Calculated properties

Q: What does r²SCAN give for Sn incorporated on the Zn sublattice in CaZnIn₅ (space group P4/mmm, no. 123) (1 in 4)?
A: The mean density of states in a window of roughly ±0.4 eV centred on E_F is 0.348 states/eV per atom.

Task: estimate the GGA-PBEsol result for Al substituting for Si (site 3 of 3) in Co2Ni3Si10 (space group I4/mmm) (10% Al).
Answer: mean density of states in a window of roughly ±0.4 eV centred on E_F 0.207 states/eV per atom

Task: estimate the LDA result for TaNbMo₂C₂ (space group P3m1, no. 156).
Answer: mean density of states in a window of roughly ±0.4 eV centred on E_F 0.389 states/eV per atom

Task: estimate the HSE result for V₈GaC₄ (space group P1̄, no. 2).
Answer: mean density of states in a window of roughly ±0.4 eV centred on E_F 0.445 states/eV per atom

Q: What does r²SCAN give for Sr incorporated on the Ba sublattice in Ba₃Au₄Al₄ (space group I4̄2m, no. 121) (1 in 9)?
A: The mean density of states in a window of roughly ±0.4 eV centred on E_F is 0.609 states/eV per atom.

Q: What does GGA-PBEsol give for a neutral Ga vacancy in Ir2Ga (space group P2/m) (24-atom cell)?
A: The mean density of states in a window of roughly ±0.4 eV centred on E_F is 0.724 states/eV per atom.

Task: estimate the r2SCAN+rVV10 result for HfZrTiVTe₈ (space group Cm, no. 8).
Answer: mean density of states in a window of roughly ±0.4 eV centred on E_F 0.382 states/eV per atom, spin polarisation near the Fermi level 38.21 % and largest single-site spin moment (m_max) 1.778 μB

Q: What does HSE give for Pb incorporated on the Ga sublattice (site 2 of 3) in La₂IrPt₃Ga₄ (space group C222, no. 21) (1 in 12)?
A: The mean density of states in a window of roughly ±0.4 eV centred on E_F is 0.433 states/eV per atom.

Q: What does mBEEF give for a neutral B interstitial defect in Mg₄YPt₂ (space group P4₂/mnm, no. 136) (28-atom cell)?
A: The mean density of states in a window of roughly ±0.4 eV centred on E_F is 0.477 states/eV per atom.

Task: estimate the SCAN+rVV10 result for GeSi₆C (space group Amm2, no. 38).
Answer: mean density of states in a window of roughly ±0.4 eV centred on E_F 0.091 states/eV per atom

Task: estimate the r²SCAN result for a neutral Mg-on-As antisite in Mg4Rh7As6 (space group Im-3m) (34-atom cell).
Answer: mean density of states in a window of roughly ±0.4 eV centred on E_F 0.289 states/eV per atom

Task: estimate the HSE result for As substituting for Co in CoSn2 (space group I4/mcm) (1 in 8).
Answer: mean density of states in a window of roughly ±0.4 eV centred on E_F 0.412 states/eV per atom

Q: What does SG4 give for NbPb₂ (space group Fddd, no. 70)?
A: The mean density of states in a window of roughly ±0.4 eV centred on E_F is 0.561 states/eV per atom.

Q: What does r2SCAN+SOC give for Y₂Pd₅SiGe (space group P4mm, no. 99)?
A: The mean density of states in a window of roughly ±0.4 eV centred on E_F is 0.341 states/eV per atom and the alloy formation enthalpy from the P4/mmm parent compounds Y₂Pd₅Si₂ and Y₂Pd₅Ge₂ is -1.645 meV per atom.

Task: estimate the r2SCAN+SOC result for Sr₂InAu₃Sn₄ (space group P4̄m2, no. 115).
Answer: mean density of states in a window of roughly ±0.4 eV centred on E_F 0.262 states/eV per atom

Task: estimate the r²SCAN result for VCo₉Al₂ (space group P4/mmm, no. 123) (remark: doubtful).
Answer: mean density of states in a window of roughly ±0.4 eV centred on E_F 0.753 states/eV per atom, spin polarisation near the Fermi level -52.41 % and largest single-site spin moment (m_max) 1.572 μB

Q: What does GGA-PBEsol give for Co incorporated on the Mg sublattice in Mg₆Si₂N (space group Fm3̄m, no. 225) (1 in 48)?
A: The mean density of states in a window of roughly ±0.4 eV centred on E_F is 0.367 states/eV per atom, the spin polarisation near the Fermi level is -1.10 %, the net μ_spin per cell is 0.689 μB and the largest single-site spin moment (m_max) is 0.507 μB.

Q: What does HSEsol give for a neutral Zr-on-W antisite in ZrV₄W (space group F4̄3m, no. 216) (24-atom cell)?
A: The mean density of states in a window of roughly ±0.4 eV centred on E_F is 1.007 states/eV per atom.

Task: estimate the r2SCAN+rVV10 result for a neutral N interstitial defect in Co₂NiCuAl₄ (space group Amm2, no. 38) (32-atom cell).
Answer: mean density of states in a window of roughly ±0.4 eV centred on E_F 0.455 states/eV per atom

Task: estimate the r²SCAN result for SrIrO₃ (space group P6₃mc, no. 186).
Answer: mean density of states in a window of roughly ±0.4 eV centred on E_F 0.424 states/eV per atom

Task: estimate the r2SCAN+SOC result for Mg₆Rh₂Pt (space group P3̄m1, no. 164).
Answer: mean density of states in a window of roughly ±0.4 eV centred on E_F 0.304 states/eV per atom

Q: What does HSE give for Y₃Sc₂GaSe₆ (space group Cm, no. 8)?
A: The mean density of states in a window of roughly ±0.4 eV centred on E_F is 0.392 states/eV per atom, the highest Γ-point phonon frequency of the simulation cell is 229.7 cm-1 and the alloy formation enthalpy from the R3m parent compounds YScSe₂ and YGaSe₂ is 26.81 meV per atom.

Q: What does GGA-PBEsol give for a neutral vacant Br site in RbMnVBr₆ (space group P312, no. 149) (27-atom cell)?
A: The mean density of states in a window of roughly ±0.4 eV centred on E_F is 0.454 states/eV per atom, the spin polarisation near the Fermi level is 100 %, the net μ_spin per cell is 22 μB and the largest single-site spin moment (m_max) is 4.429 μB.

Task: estimate the LDA result for As incorporated on the Si sublattice (site 3 of 5) in VCoNi₃Si₇ (space group Amm2, no. 38) (1 in 14).
Answer: mean density of states in a window of roughly ±0.4 eV centred on E_F 0.458 states/eV per atom

Task: estimate the rev-vdW-DF2 result for W incorporated on the Sn sublattice in Cu3Au-type Ni₃Sn (1 in 8).
Answer: mean density of states in a window of roughly ±0.4 eV centred on E_F 0.582 states/eV per atom

Q: What does BEEF-vdW give for Sr₆Cu₅AgZn₆ (space group P6̄, no. 174)?
A: The mean density of states in a window of roughly ±0.4 eV centred on E_F is 0.592 states/eV per atom.

Task: estimate the TM result for SnSi7 (space group P21/m).
Answer: mean density of states in a window of roughly ±0.4 eV centred on E_F 0.128 states/eV per atom

Q: What does rMS-RPBEl give for a neutral H interstitial defect in cubic perovskite KCuF₃ (40-atom cell)?
A: The mean density of states in a window of roughly ±0.4 eV centred on E_F is 0.345 states/eV per atom.

Task: estimate the r²SCAN result for Sc incorporated on the Ti sublattice in TiFe₄In (space group F4̄3m, no. 216) (1 in 4) (remark: doubtful).
Answer: mean density of states in a window of roughly ±0.4 eV centred on E_F 0.780 states/eV per atom, spin polarisation near the Fermi level -35.84 %, net μ_spin per cell 32.59 μB and largest single-site spin moment (m_max) 2.503 μB

Q: What does HISS give for Sb incorporated on the As sublattice in Sc₃AsTe₃ (space group P2₁/m, no. 11) (1 in 4)?
A: The mean density of states in a window of roughly ±0.4 eV centred on E_F is 0.066 states/eV per atom.

Task: estimate the r2SCAN+SOC result for Bi incorporated on the Sb sublattice (5-fold site) in La₂Pd₄AgSb₃ (space group C222, no. 21) (1 in 9).
Answer: mean density of states in a window of roughly ±0.4 eV centred on E_F 0.390 states/eV per atom

Q: What does HSE give for Ga incorporated on the Cd sublattice in CdBi₂ (space group I4₁22, no. 98) (1 in 8)?
A: The mean density of states in a window of roughly ±0.4 eV centred on E_F is 0.131 states/eV per atom.